Simulation summary

ErPdSb (space group F-43m, cubic) was studied in r2SCAN, where its elastic constant C33 equals 159 GPa, its elastic constant C44 equals 54.1 GPa and its elastic constant C66 equals 54.1 GPa.
monticellite (CaMgSiO4) was studied in vdW-DF2, where its elastic constant C33 equals 211 GPa, its elastic constant C44 equals 56.0 GPa and its elastic constant C66 equals 49.1 GPa.
Mg2Pb (space group Fm-3m, cubic) was studied in B3LYP, where its elastic constant C33 equals 74.7 GPa, its elastic constant C44 equals 31.5 GPa and its elastic constant C66 equals 31.5 GPa. Experiment gives it a C44 of 30.9 GPa.
Within vdW-DF2, orthorhombic K2SO4 is found to have an elastic constant C33 of 61.2 GPa, an elastic constant C44 of 9.8 GPa and an elastic constant C66 of 19.2 GPa.